First-principles data

[HSE06-D3(BJ)//r2SCAN+rVV10] stepped H-covered Si(001)-(2×1) with SB steps of the rebonded type, reaction H* + H* → H2(g) (recombinative desorption) at two neighbouring rebonded atoms at a step's foot (Ge-H and Ge-H), A = 4.73 nm² per surface cell (remark: r2SCAN+rVV10 missed its lab check on barriers): activation barrier = 1.68 eV, reverse barrier (from the adsorbed products) = 0.02 eV, overall barrier (largest rise from any state to a later one, desorption included) = 1.74 eV
[HSE06-D3(BJ)//r2SCAN+rVV10] Si(100)-(2×1), with one H on each dimer atom, reaction Si-H* + HfCp2Cl2 → Si-Cl* + HfH(C5H5)2Cl (HfCp2Cl2 = dichlorobis(cyclopentadienyl)hafnium), 1.18 nm² cell (remark: r2SCAN+rVV10 missed its lab check on barriers): activation barrier (from the adsorbed state) = 1.32 eV, transition-state energy (relative to the separated reactants) = 0.57 eV
[r2SCAN+rVV10] non-crystalline SiO₂ with 4.1 surface OH groups per square nanometer, reaction GeH4 → GeH3* + H* (with the H going to the surface's O, opening one of the surface's Si-O bonds), A = 1.45 nm² per cell (remark: this method missed its lab check on barriers; one patch of a glass that a learned potential made; the reference surface relaxed to a lower form; the slab has a lower form): activation barrier (from the adsorbed state) = 2.43 eV, transition-state energy (relative to the separated reactants) = 2.11 eV
[rev-vdW-DF2//r2SCAN+rVV10] OH-terminated α-Al₂O₃(0001) with a bridging-OH coverage of 15.3 per nm², reaction O-H* + Mo(NtBu)2(NMe2)2 → O-Mo(NtBu)2(NMe2)* + HNMe2 (first ligand exchange), A = 1.37 nm² per surface cell (remark: r2SCAN+rVV10 missed its lab check on barriers): activation barrier (from the adsorbed state) = 0.77 eV, transition-state energy (relative to the separated reactants) = -0.09 eV
[rev-vdW-DF2//r2SCAN+rVV10] β-phase Si₃N₄(0001) with surface group densities of 6.0 nm⁻² (NH₂) and 6.0 nm⁻² (NH), reaction N-H* + Ti(OiPr)4 → N-Ti(OiPr)3* + iPrOH (first ligand exchange), A = 1.50 nm² per surface cell (remark: r2SCAN+rVV10 missed its lab check on barriers): activation barrier (from the adsorbed state) = 0.75 eV, transition-state energy (relative to the separated reactants) = -0.07 eV, reverse barrier (from the adsorbed products) = 0.23 eV, overall barrier (largest rise from any state to a later one, desorption included) = 0.94 eV
[optB88-vdW//r2SCAN+rVV10] (3 NH₂ + 1 NH₃) per 4 top Al atoms on AlN(0001), reaction N-H* + MoO2Cl2 → N-MoO2Cl* + HCl, A = 1.00 nm² per cell (remark: r2SCAN+rVV10 missed its lab check on barriers; a higher saddle may lie on the way; a lower path may exist; includes a surface proton's move; other bonds change too; the polar slab has an unscreened field; the saddle may be that of another motion): activation barrier (from the adsorbed state) = 0.65 eV
[r2SCAN+rVV10] clean (100)-oriented TiN surface, reaction [C2H3O2]* + Hf(NMe2)4 → NMe2* + [C2H3O2]Hf(NMe2)3* (Hf(NMe2)4 = tetrakis(dimethylamido)hafnium) at a full inhibitor layer of acetic acid (bound by AcOH → C2H3O2* + ½ H2; 5.6 per nm²), A = 1.78 nm² per cell (remark: not checked against measurements; from a constrained structure, not a true saddle; its electronic state is in doubt): activation barrier (from the adsorbed state) = 3.27 eV
[r2SCAN+rVV10] Ir(111), with a quarter layer of O in fcc hollows (2×2), etch step *Ir + *OH + HCl(g) → *Ir-Cl + H2O(g) (HCl turning OH into H2O; once the site has reacted with 1 HCl), surface area of 1.02 nm² per cell (remark: not checked against measurements; no saddle was found): activation barrier (from the start of the path) = 0.00 eV
[rev-vdW-DF2//r2SCAN+rVV10] HfF₄(100) with a single HfF₄ unit added, ligand transfer F* + SiCl4 → Cl* + SiFCl3, which hands Cl to the added Hf atom (originally bonded to 6 F), surface area of 1.52 nm² per cell (remark: r2SCAN+rVV10 missed its lab check on barriers): activation barrier (from the adsorbed state) = 0.62 eV, transition-state energy (relative to the separated reactants) = 0.24 eV, reverse barrier (from the adsorbed products) = 0.74 eV, overall barrier (largest rise from any state to a later one, desorption included) = 0.62 eV
[HSE06-D3(BJ)//r2SCAN+rVV10] clean w-ZnO(101̄0), ligand transfer O* + CCl4 → O-CCl3* + Cl*, which hands Cl to a top Zn atom (originally bonded to 3 O), surface area of 1.34 nm² per cell (remark: not checked against measurements): activation barrier (from the adsorbed state) = 1.11 eV, transition-state energy (relative to the separated reactants) = 0.32 eV, overall barrier (largest rise from any state to a later one) = 1.11 eV
[RPBE//r2SCAN+rVV10] uncovered monoclinic HfO₂(1̄11), reaction HfCp(NMe2)3 → Hf(C5H5)(NMe2)2* + NMe2* (dissociative adsorption), A = 1.31 nm² per surface cell (remark: r2SCAN+rVV10 missed its lab check on barriers; a higher saddle may lie on the way; a more strongly bound state lies off this path; the saddle covers only a later part of the step; the saddle may be that of another motion): activation barrier (from the adsorbed state) = 0.10 eV, overall barrier (largest rise from any state to a later one) = 1.15 eV
[r2SCAN+rVV10] clean (0001) surface of cobalt, reaction Hacac → C5H7O2* + H* (by C-H scission; Hacac = acetylacetone (enol)), A = 0.84 nm² per cell (remark: this method missed its lab check on barriers): activation barrier (from the adsorbed state) = 0.52 eV, transition-state energy (relative to the separated reactants) = -0.83 eV